crystal & space group & case & method & volume [Å^3/atom] \\
\hline
Pb2SnBr6 & R-3m & at 2 GPa & r²SCAN+rVV10 & 31.8 \\